Simulation summary

When CH$_{3}$CH(CH$_{3}$)OH(ads) → CH$_{3}$CH(CH$_{3}$)O(ads) + H(ads) on Mo(110) at an I precoverage of 5.3 nm⁻² (1.12 nm² surface supercell) is calculated with RPBE//rev-vdW-DF2 (remark: the reactant is unbound in this method, so this means little), the E$_{a}$ from the adsorbed reactant is 0.61 eV.
When an In atom (bonded to 6 O; to 5 O without the defect; 2.49 Å from the defect) at interstitial H (charge +1; as a hydroxyl; nearest metals Ga at 2.4 Å, In at 2.5 Å, In at 2.5 Å, Zn at 2.7 Å and Ga at 2.9 Å) in amorphous mixed oxide of indium, gallium and zinc in the atomic proportions 1:3:2 is calculated with HSE06 on r2SCAN geometries (remark: such values missed their lab check, which had only other elements; a learned potential made the glass), the ¹¹⁵In quadrupole coupling C_Q (eQV_zz/h) is -203 MHz.
We ran RPBE//rev-vdW-DF2 on CF2CCHC(CF2)OH adsorbed on Al/Cu-terminated θ-CuAl2(101) (remark: the same calculation in rev-vdW-DF2 missed its lab check) and found that its adsorption energy E$_{ads}$ (negative = bound) is -0.92 eV and its ΔE$_{f}$ [H$_{2}$O(g)/CH$_{4}$(g)/HF(g)/H$_{2}$(g) reference] is 11.39 eV.
When the reaction H2O* → OH* + H* on Si-terminated NiSi2(111) precovered with 15.6 Si per nm² (1.15 nm² cell) is calculated with harmonic transition-state theory on rev-vdW-DF2 (remark: this method missed its lab check on clean surfaces' barriers; the surface itself rearranges), the log10 of the rate constant of the forward reaction in s⁻¹ at 200 °C is 8.5, the log10 of the rate constant of the forward reaction in s⁻¹ at 300 °C is 8.8, the log10 of the rate constant of the forward reaction in s⁻¹ at 400 °C is 9.0 and the log10 of the reaction probability per gas-surface collision at 300 °C is -3.9.
When the ligand transfer Cl* + Hacac → acac* + HCl, which hands acac to a top Ga atom (originally bonded to 3 N and 2 Cl) on 3/4-ML Cl-covered GaN(0001) (ML = one Cl per top Ga) (surface unit cell of 1.05 nm²) is calculated with r2SCAN+rVV10 (remark: not checked against measurements; other bonds change too; the polar slab has an unscreened field), the ΔE$_{rxn}$ (separated reactants → separated products) is -0.11 eV and the final-state energy before desorption, relative to the separated reactants is 0.09 eV.
When the reaction TaF5* → TaF4* + F* on Si-terminated TaSi2(10-12) precovered with 15.7 F per nm² (1.53 nm² cell) is calculated with RPBE//rev-vdW-DF2 (remark: the layer has a lower arrangement that the search missed; the surface itself rearranges; counts from the reactant's rearranged layer; the search may have missed a lower arrangement of the layer; may include a further rebuilding of the surface), the ΔE$_{a}$,app (covered − clean), with gas-phase reference states is 0.35 eV.
When an O atom (bonded to 1 Ga and 2 Zn; 3.10 Å from the defect) at an O vacancy holding one H (charge -1; as H on metal; the missing O was bonded to 1 In, 1 Ga and 1 Zn; nearest metals In at 1.9 Å, Ga at 2.0 Å, Zn at 2.4 Å, In at 2.5 Å and Ga at 3.0 Å) in amorphous mixed oxide of indium, gallium and zinc in the atomic proportions 3:2:1 is calculated with HSE06 on r2SCAN geometries (remark: such values missed their lab check; a learned potential made the glass; it may ionize in a larger cell; metals trap two of the electrons, and in HSE06 such forms are almost never as stable as charge +1; includes a lasting rearrangement of the glass), the oxygen-17 quadrupolar coupling C_Q is 4.25 MHz.
We ran DFT-PBEsol on the band of the N-H stretch of weakly hydrogen-bonded NH bonded to two Si (3 modes per cell) at the reacting site before the step N-H* + HfCl4 → N-HfCl3* + HCl on β-Si3N4(0001) with 6.0 NH2 and 6.0 NH per nm² (1.5 nm² cell) (remark: such values missed their lab check in r2SCAN+rVV10) and found that its intensity-weighted band centre (harmonic) is 3162 cm^-1.
We ran r2SCAN+rVV10//rev-vdW-DF2 on MoI adsorbed on tetragonal MoSi$_{2}$(110) with mixed Mo/Si termination (remark: the same calculation in rev-vdW-DF2 missed its lab check) and found that its formation energy referenced to solid Mo and gas-phase HI and H$_{2}$ is -0.49 eV.
We ran TASK on r2SCAN geometries on crystalline BAs (F-43m) containing 6.25 Ge_B impurities per hundred B sites (2.3×10²¹ cm⁻³) (periodically repeated neutral dopants, lattice constants fixed at the undoped r2SCAN values, no SOC) (remark: the same calculation in HSE06 missed its lab check) and found that its optical effective mass of electrons m*$_{opt}$ is 0.386 m_e and its intraband plasma frequency is 2.85 eV.
When the Pt$_{Al}$ defect in corundum (aluminum oxide) (charge +2, spin 1/2, about C1 symmetry, nucleus: O with 3 Al at 1.89 to 2.18 Å and 1 Pt at 1.90 Å, 1.9 Å from the atom with the most spin) is calculated with DFT-HSE06, the smallest-magnitude principal value of the ¹⁷O hyperfine tensor is 25.8 MHz, the ¹⁷O principal hyperfine coupling constant (middle by magnitude) is 27.8 MHz, the oxygen-17 hyperfine interaction tensor eigenvalue farthest from zero is -145 MHz and the A$_{iso}$^core(¹⁷O) is 48.8 MHz.
When AlCl3 adsorbed on the Rh-precovered (15.8 nm⁻²), Al/Rh-terminated (110) surface of RhAl (1.01 nm² surface supercell) is calculated with RPBE//rev-vdW-DF2 (remark: the same calculation in rev-vdW-DF2 missed its lab check on clean surfaces; an adsorbed state may be short-lived), the adsorption energy E$_{ads}$ (negative = bound) is -1.07 eV.
When a hydroxyl's O at interstitial H (charge +1) in am-Ga$_{2}$O$_{3}$ is calculated with LAK ΔSCF on r2SCAN geometries (remark: a learned potential made the glass; without the cell's charged background, about 0.2 eV higher per unit of positive charge; some sites include a lasting rearrangement of the glass), the ΔE$_{B}$(O 1s) relative to the O average in the defect-free film (mean of 31 sites) is 1.51 eV, the O 1s binding energy minus its mean over O atoms in the defect-free film, lowest of 31 sites is 0.84 eV, the O 1s core-level binding energy shift relative to the O average in the defect-free film (maximum over 31 sites) is 2.08 eV, the O 1s XPS binding-energy shift from the element's average in the defect-free film (mean over the 26 sites 2-fold coordinated by Ga) is 1.51 eV and the O 1s XPS binding-energy shift from the element's average in the defect-free film (mean over the 5 sites 3-fold coordinated by Ga) is 1.48 eV.
We ran ωB97M-V//ωB97X-D3(BJ) on B(CH$_{3}$)$_{3}$ + GeH$_{2}$ → CH$_{3}$B(CH$_{3}$)GeH$_{2}$CH$_{3}$ (insertion, gas phase) and found that its Eckart κ(T) for the highest transition state at T = 100 °C is 1, its Eckart κ(T) for the highest transition state at T = 200 °C is 1, its Eckart κ(T) for the highest transition state at T = 300 °C is 1 and its Eckart κ(T) for the highest transition state at T = 400 °C is 1.
We ran DFT-r2SCAN on an N-decorated regular C-C bond near the interface of SiO$_{2}$ on polar 4H-SiC faces, model 4 (depth 1.1 Å in the 4H-SiC, SiO$_{2}$ on Si-face (0001), interface 1) (remark: one site in one model; shallow levels aren't counted; the passivant doesn't stay bonded at the defect; the defect moves or rebonds away from this site; includes a wider rearrangement of the stack) and found that its q(E$_{F}$ = E$_{VBM}$), 4H-SiC is 1 e and its stable charge q for a Fermi energy at the 4H-SiC conduction-band edge is -1 e.
We ran RPBE on Au substituting for Cu at the Σ5 (210)[001] symmetric tilt grain boundary in fcc Cu (one Au atom per 0.14 nm² of boundary, pulled along its normal at 0 K with the lateral lattice held, 30-site bicrystal 3.6 Å across at its narrowest with boundaries 12 Å apart, strain counted from the clean bicrystal's length, tension positive) and found that its normal stress σ$_{n}$ (ε = 0%) is -3.8 GPa, its normal stress σ$_{n}$ (ε = 3%) is 1.0 GPa, its normal stress σ$_{n}$ (ε = 6%) is 5.0 GPa, its normal stress σ$_{n}$ (ε = 9%) is 8.0 GPa, its normal stress σ$_{n}$ (ε = 12%) is 10.4 GPa and its normal stress σ$_{n}$ (ε = 15%) is 12.4 GPa.
We ran PW6B95-D3(BJ)//ωB97X-D3(BJ) on the reactant complex of the gas-phase protolysis Si(CH3)(OH)3 + H2O → Si(OH)4 + CH4 (singlet) (remark: not checked against measurements) and found that its enthalpy relative to the separated reactants at 298 K is -28.5 kJ mol⁻¹.
When the reaction SiCl2(g) + CH3* → CH2(SiHCl2)* (insertion in a surface bond) at a surface Si atom on otherwise H-covered 4H-SiC(11-20) (a neighbouring C bears H, 1.07 nm² cell) is calculated with rev-vdW-DF2//r2SCAN+rVV10 (remark: not checked against measurements), the E$_{ads}$ before reaction (negative = bound) is -0.67 eV and the energy of reaction from isolated reactants to product is -1.59 eV.
When an O atom (bonded to 2 In, 1 Ga and 1 Zn at 1.87 to 2.25 Å) in amorphous mixed oxide of indium, gallium and zinc in the atomic proportions 2:1:3 (defect-free, melt-quenched sample 5) is calculated with LAK on r2SCAN geometries (remark: such values missed their lab check; a learned potential made the glass), the oxygen-17 quadrupolar coupling C_Q is 3.01 MHz.
We ran r2SCAN+rVV10 on an O vacancy near the interface of a-Al$_{2}$O$_{3}$ on ML WSe$_{2}$ (2.1 Å into the amorphous Al2O3 from interface 1, total charge +1, reaction: H in the O vacancy → the vacancy + H on a nearby anion) (remark: one path at one site in one model; may include a change elsewhere in the stack; an end point may not be fully relaxed; the end is hardly a minimum; the path dips below its start; the reactants have a lower arrangement; not checked against measurements) and found that its energy difference between final and initial states, E$_{f}$ − E$_{i}$ is 2.30 eV.
When the K$_{Si}$ defect in nickel monosilicide (No. 62) is calculated with DFT-r2SCAN, the Bader charge on K is 0.56 e, the local magnetic moment on K is 0 μ_B, the relaxation volume ΔV$_{rel}$ is 14.9 Å³, the minimum K-Ni distance is 2.56 Å and the minimum K-Si distance is 2.86 Å.
When the etch step *Zr + *OH + HF(g) + HF(g) → *Zr-F + HF(g) + H2O(g) (HF turning OH into H2O, with a second HF as the proton's relay) on hydroxyl-covered monoclinic ZrO$_{2}$(001) bearing 7.5 μ-OH per nm² (1.07 nm² supercell) is calculated with r2SCAN+rVV10 (remark: not checked against measurements), the total binding energy of the two coadsorbed reactants relative to the free molecules and surface (negative if bound) is -1.45 eV, the ΔE (separated reactants → separated products) is 0.18 eV, the reaction energy E$_{rxn}$ (separated reactants to separated products, best of the sites sampled) is -0.49 eV and the adsorbed product complex energy with respect to the isolated reactants is -1.86 eV.
When an additional F atom in a-Hf$_{41}$Si$_{11}$N$_{48}$ (in one cell, at the most stable site, with nearby atoms Hf 2.07, Hf 2.18, N 2.77 Å away) is calculated with DFT-r2SCAN (remark: a most stable site has a host atom moved to another place, and a lower one may have been missed; a learned potential made the glass), the Bader charge on F is -0.82 e, the rough estimate of the partial volume of fluorine is 5.2 Å³ and the max. host atom displacement (N moves most) is 2.49 Å.
We ran r2SCAN on r2SCAN+rVV10 geometries on a surface Hf atom (bonded to 3 O and 2 F, and to F of the adsorbate; 1.2 Å below the adsorbate-free surface's top heavy atom) beside reacted NF3 (split into NO (with O from the slab, with no bond to the surface) and 3 × F (on Hf)) on fluorine-terminated m-HfO$_{2}$(001) with a bridging F density of 7.6 nm⁻² (adsorbed at an areal density of 0.95/nm²) (remark: one of several forms of this termination; the surface is metastable, as it has a lower form; other products may be lower) and found that its ground-state q$_{Bader}$(Hf) is 2.71 e and its Bader charge on core-ionised Hf, counting the hole's positive charge is 2.89 e.
When Ge randomly substituted for W in tungsten (No. 229) (defect-to-lattice-site ratio 6.0:100) is calculated with r2SCAN on PBEsol geometries, the g(E$_{F}$), electronic density of states per atom at the Fermi level is 0.38 states/(eV atom).
When an ordered monolayer of the carboxylic acid C3H6O2 (R-COOH → RCOO* + ½ H2, R = ethyl) on bare Ag(111) (5.56 molecules per nm², 2 per cell) is calculated with r2SCAN+rVV10 on rev-vdW-DF2 geometries (remark: not checked against measurements), the energy change per molecule on reaction of the gas with the uncoated surface (negative if energy is released) is -0.63 eV and the work function of the bare surface is 4.53 eV.
When rutile GeO2 (P42/mnm) with Ta on 6.25% of the Ge sites (2.2×10²¹ cm⁻³) (periodic array of neutral dopants, at the undoped r2SCAN lattice, no spin-orbit coupling) is calculated with LAK on r2SCAN geometries (remark: not checked against measurements), the calculated majority-spin in-gap impurity band centroid above the valence band edge is 3.13 eV, the calculated offset from the valence band maximum to the bottom of the majority-spin in-gap dopant band is 2.99 eV, the calculated in-gap IB maximum, E$_{max}$ − E$_{v}$ (majority spin) is 3.21 eV, the electron occupancy of the in-gap impurity band in the majority-spin channel is 99 %, the proportion of the impurity-induced majority-spin gap states residing on tantalum is 77 % and the contribution of the atoms neighboring Ta to the majority-spin in-gap impurity band is 4 %.
We ran r2SCAN on HSE06 geometries on the F$_{O}$–Va$_{O}$ pair in zircon (ZrSiO$_{4}$) (charge 0, spin 1/2, about Cs symmetry, nucleus: O with 1 Si at 1.68 Å and 2 Zr at 2.13 to 2.27 Å, 1.68 Å from the atom with the most spin, mean of 2 alike) (remark: this charge is never the stable one) and found that its ¹⁷O quadrupole coupling constant is -3.04 MHz and its Voronoi spin population of the atom is 0.018 electrons.
We ran rev-vdW-DF2 on an ordered monolayer of the silanetriol C4H12O3Si (O-H* + R-Si(OH)3 → O-Si(OH)2R* + H2O, R = butyl) on Si(111), with one OH on each top Si atom (remark: not checked against measurements; the silanes aren't cross-linked; a small difference, which magnifies errors) and found that its ΔE per added molecule (3.13 → 3.91 molecules/nm², ΔE < 0 favorable) is -0.9 eV.
We ran r2SCAN with semicore states on an O atom (bonded to 4 In at 2.16 to 2.39 Å) in amorphous InZnO_x (In/Zn = 2/1) (defect-free, melt-quenched sample 5) (remark: such values missed their lab check; a learned potential made the glass) and found that its oxygen-17 quadrupolar coupling C_Q is 4.26 MHz.
When Ca migration by the interstitial mechanism in rutile SnO2 (P42/mnm) (path: the lowest for long-range travel along one line, charge +2) is calculated with DFT-PBEsol (remark: not checked against measurements), the migration barrier is 0.19 eV, the activation volume for migration (positive when the barrier increases with pressure) is 0.2 Å³, the rate of change of the diffusion barrier with equibiaxial tensile strain in the (001) plane is -36 meV/% and the strain derivative of the migration barrier for uniaxial stress along [100] (tensile strain positive) is -7 meV/%.
We ran DFT-PBEsol on Y,Ge-codoped polar orthorhombic (Pca2_1) HfO$_{2}$ with Y on 12.5% and Ge on 6.25% of the cation sites and compensating vacancies on 3.12% of the O sites (no applied stress, random alloy modelled by one Hf$_{26}$Y$_{4}$Ge$_{2}$O$_{62}$ SQS, single-domain, axis convention: 1 the longest axis, 3 parallel to P on the fluorite-referenced branch) (remark: not checked against measurements; functionals disagree widely) and found that its piezoelectric charge constant d33 is -2.9 pm/V and its d33,f piezo coefficient of a clamped thin film (c-axis direction) is -3.76 pm/V.